DFT results

With r2SCAN, we obtain for one impact of a neutral 5 eV Cl atom on (100)-oriented Si slab with a 2×1 reconstruction and every dimer atom singly terminated by F (normal incidence at 0 K, aimed 0.1 Å off the highest Si, the path missing an F 1.5 Å above the top by 0.59 Å and a top-level Si by 0.10 Å) (remark: not checked against measurements; one trajectory, not a mean) an energy of the relaxed slab containing the Cl, plus the ejecta at rest, minus that of the untouched slab and the free projectile of -2.06 eV.